Calculated properties

DFT-PBEsol run on Er-doped antipolar orthorhombic Pbca Hf0.5Zr0.5O2 with 6.25% Er on the cation sites and 1.56% charge-compensating O vacancies on the O sites, epitaxial constraint: polar phase (111), biaxial strain -2%, orientation of lowest energy for this phase, 1 SQS, Hf15Zr15Er2O63 (remark: not checked against measurements) finished: relative energy (polar Pca2_1 film = 0) = -10.9 meV per formula unit
DFT-PBEsol run on barium-doped Hf0.5Zr0.5O2 in the polar Pca2_1 phase, Ba on 3.12% of cation sites with compensating V_O on 1.56% of O sites, epitaxial constraint: polar phase (111), biaxial strain +2%, orientation of lowest energy for this phase, 1 SQS, Zr16Hf15BaO63 (remark: not checked against measurements) finished: relative energy (polar Pca2_1 film = 0) = 0.0 meV per formula unit
DFT (LDA) run on La-doped, O-deficient tetragonal Hf0.5Zr0.5O2 (P42/nmc) with La on 12.5% of cation sites and compensating vacancies on 3.12% of O sites, epitaxial constraint: polar phase (001), biaxial strain 0%, orientation of lowest energy for this phase, 1 SQS, Hf14Zr14La4O62 (remark: the same calculation in r2SCAN+rVV10 missed its lab check; the tetragonal cell is distorted, and is tetragonal only on average) finished: relative energy (polar Pca2_1 film = 0) = -28.0 meV per formula unit
HSE06 on r²SCAN+rVV10 geometries run on monoclinic (P21/c) ZrO2 with Nd on 6.25% of the cation sites and compensating vacancies on 1.56% of the O sites, clamped to the polar phase's (001) plane at +2% biaxial strain, in its own lowest orientation, one quasi-random Zr30Nd2O63 cell (remark: not checked against measurements) finished: relative energy (polar Pca2_1 film = 0) = -73.1 meV per formula unit
HSE06 on r²SCAN+rVV10 geometries run on strontium-doped Hf0.5Zr0.5O2 in the polar Pca2_1 phase, Sr on 6.25% of cation sites with compensating V_O on 3.12% of O sites, epitaxial constraint: polar phase (001), biaxial strain -2%, orientation of lowest energy for this phase, 1 SQS, Hf15Zr15Sr2O62 (remark: not checked against measurements) finished: relative energy (polar Pca2_1 film = 0) = -27.3 meV per formula unit
DFT (LDA) run on antipolar orthorhombic (Pbca) Hf0.5Zr0.5O2 with Ti on 12.5% of the cation sites, clamped to the polar phase's (111) plane at -2% biaxial strain, in its own lowest orientation, one quasi-random Hf14Zr14Ti4O64 cell (remark: not checked against measurements) finished: relative energy (polar Pca2_1 film = 0) = -18.6 meV per formula unit
DFT-r2SCAN run on non-polar orthorhombic (Pbcn) HfO2 with Sc on 6.25% of the cation sites and compensating vacancies on 1.56% of the O sites, clamped to the polar phase's (001) plane at 0% biaxial strain, in its own lowest orientation, one quasi-random Hf30Sc2O63 cell (remark: not checked against measurements) finished: relative energy (polar Pca2_1 film = 0) = 54.8 meV per formula unit
r²SCAN+rVV10 run on HfO2:Ti (Pca2₁, Ti on 12.5% of cation sites), epitaxial constraint: polar phase (001), biaxial strain 0%, orientation of lowest energy for this phase, 1 SQS, Hf28Ti4O64 (remark: not checked against measurements) finished: relative energy (polar Pca2_1 film = 0) = 0.0 meV per formula unit
DFT-r2SCAN run on HfO2:Sn (Pca2₁, Sn on 6.25% of cation sites), epitaxial constraint: polar phase (111), biaxial strain 0%, orientation of lowest energy for this phase, 1 SQS, Hf30Sn2O64 (remark: not checked against measurements) finished: relative energy (polar Pca2_1 film = 0) = 0.0 meV per formula unit
HSE06 on r²SCAN+rVV10 geometries run on Sr-doped, O-deficient tetragonal HfO2 (P42/nmc) with Sr on 6.25% of cation sites and compensating vacancies on 3.12% of O sites, epitaxial constraint: polar phase (001), biaxial strain 0%, orientation of lowest energy for this phase, 1 SQS, Hf30Sr2O62 (remark: the same calculation in r2SCAN+rVV10 missed its lab check; the tetragonal cell is distorted, and is tetragonal only on average) finished: relative energy (polar Pca2_1 film = 0) = -3.3 meV per formula unit
DFT (LDA) run on barium-doped Hf0.5Zr0.5O2 in the polar Pca2_1 phase, Ba on 6.25% of cation sites with compensating V_O on 3.12% of O sites, epitaxial constraint: polar phase (001), biaxial strain 0%, orientation of lowest energy for this phase, 1 SQS, Hf15Zr15Ba2O62 (remark: not checked against measurements) finished: relative energy (polar Pca2_1 film = 0) = 0.0 meV per formula unit
DFT-r2SCAN run on magnesium-doped Hf0.5Zr0.5O2 in the polar Pca2_1 phase, Mg on 6.25% of cation sites with compensating V_O on 3.12% of O sites, epitaxial constraint: polar phase (001), biaxial strain 0%, orientation of lowest energy for this phase, 1 SQS, Hf15Zr15Mg2O62 (remark: not checked against measurements) finished: relative energy (polar Pca2_1 film = 0) = 0.0 meV per formula unit
DFT (LDA) run on antipolar orthorhombic (Pbca) ZrO2 with uncompensated vacancies on 3.12% of the O sites, clamped to the polar phase's (001) plane at -2% biaxial strain, in its own lowest orientation, Zr32O62 cell (remark: not checked against measurements) finished: relative energy (polar Pca2_1 film = 0) = -41.8 meV per formula unit
DFT (LDA) run on HfO2:Ce (Pca2₁, Ce on 12.5% of cation sites), epitaxial constraint: polar phase (111), biaxial strain 0%, orientation of lowest energy for this phase, 1 SQS, Hf28Ce4O64 (remark: not checked against measurements) finished: relative energy (polar Pca2_1 film = 0) = 0.0 meV per formula unit
HSE06 on r²SCAN+rVV10 geometries run on oxygen-deficient m-Hf0.5Zr0.5O2, S.G. P21/c, 3.12% of the oxygen sublattice vacant without charge compensation, epitaxial constraint: polar phase (111), biaxial strain 0%, orientation of lowest energy for this phase, 1 SQS, Hf16Zr16O62 (remark: not checked against measurements; the monoclinic phase is strongly distorted) finished: relative energy (polar Pca2_1 film = 0) = 21.1 meV per formula unit
DFT-PBEsol run on lanthanum-doped HfO2 in the polar Pca2_1 phase, La on 6.25% of cation sites with compensating V_O on 1.56% of O sites, epitaxial constraint: polar phase (111), biaxial strain -3%, orientation of lowest energy for this phase, 1 SQS, Hf30La2O63 (remark: not checked against measurements) finished: relative energy (polar Pca2_1 film = 0) = -1.4 meV per formula unit
DFT (LDA) run on polar orthorhombic (Pca21) Hf0.5Zr0.5O2, epitaxial constraint: polar phase (011), biaxial strain -2%, orientation of lowest energy for this phase, 1 SQS, Hf16Zr16O64 (remark: not checked against measurements) finished: relative energy (polar Pca2_1 film = 0) = 0.0 meV per formula unit
DFT-r2SCAN run on Y-doped, O-deficient tetragonal ZrO2 (P42/nmc) with Y on 12.5% of cation sites and compensating vacancies on 3.12% of O sites, epitaxial constraint: polar phase (111), biaxial strain 0%, orientation of lowest energy for this phase, 1 SQS, Zr28Y4O62 (remark: the same calculation in r2SCAN+rVV10 missed its lab check; a more distorted form of the stress-free polar phase is lower) finished: relative energy (polar Pca2_1 film = 0) = -38.5 meV per formula unit
r²SCAN+rVV10 run on zinc-doped Hf0.5Zr0.5O2, monoclinic P21/c polymorph, 3.12% cation-site substitution, 1.56% of O sites vacant as compensation, epitaxial constraint: polar phase (111), biaxial strain +2%, orientation of lowest energy for this phase, 1 SQS, Zr16Hf15ZnO63 (remark: not checked against measurements) finished: relative energy (polar Pca2_1 film = 0) = -12.0 meV per formula unit
HSE06 on r²SCAN+rVV10 geometries run on polar orthorhombic (Pca21) Hf0.5Zr0.5O2 with Ca on 6.25% of the cation sites and compensating vacancies on 3.12% of the O sites, clamped to the polar phase's (111) plane at +2% biaxial strain, in its own lowest orientation, one quasi-random Hf15Zr15Ca2O62 cell (remark: not checked against measurements) finished: relative energy (polar Pca2_1 film = 0) = 0.0 meV per formula unit
DFT-PBEsol run on monoclinic (P21/c) Hf0.5Zr0.5O2 with Be on 3.12% of the cation sites and compensating vacancies on 1.56% of the O sites, clamped to the polar phase's (111) plane at -2% biaxial strain, in its own lowest orientation, one quasi-random Zr16Hf15BeO63 cell (remark: not checked against measurements; the monoclinic phase is strongly distorted) finished: relative energy (polar Pca2_1 film = 0) = -6.0 meV per formula unit
DFT-r2SCAN run on orthorhombic (oIII, Pca2_1) HfO2 with 3.12% of its oxygen sites left vacant without charge compensation, in-plane lattice fixed to that of the (111)-oriented polar phase under +2% biaxial strain, own lowest-energy orientation, Hf32O62 supercell (remark: not checked against measurements) finished: relative energy (polar Pca2_1 film = 0) = 0.0 meV per formula unit
r²SCAN+rVV10 run on indium-doped ZrO2 in the polar Pca2_1 phase, In on 6.25% of cation sites with compensating V_O on 1.56% of O sites, epitaxial constraint: polar phase (111), biaxial strain -2%, orientation of lowest energy for this phase, 1 SQS, Zr30In2O63 (remark: not checked against measurements) finished: relative energy (polar Pca2_1 film = 0) = -0.1 meV per formula unit
DFT-r2SCAN run on tetragonal (P42/nmc) HfO2 with In on 6.25% of the cation sites and compensating vacancies on 1.56% of the O sites, clamped to the polar phase's (001) plane at -2% biaxial strain, in its own lowest orientation, one quasi-random Hf30In2O63 cell (remark: the same calculation in r2SCAN+rVV10 missed its lab check; the tetragonal cell is distorted, and is tetragonal only on average) finished: relative energy (polar Pca2_1 film = 0) = 46.6 meV per formula unit